Simulation summary

According to r2SCAN, a Ga3Mn(100) slab (space group P42/mnm) (slab thickness = 15.4 Å) (remark: doubtful) has a net magnetization of 0.5 Bohr magnetons per atom.
At the HISS level, an AlCoRhRu(11-20) slab (space group P3m1) (slab thickness = 5.4 Å) shows a net magnetization of 1.2 Bohr magnetons per atom.